CrTe2 (#194)
functional: rVV10
remark: not the ground state; doubtful
lowest q = 0 optical phonon frequency ν_opt (minus sign if imaginary): 14.88 1/cm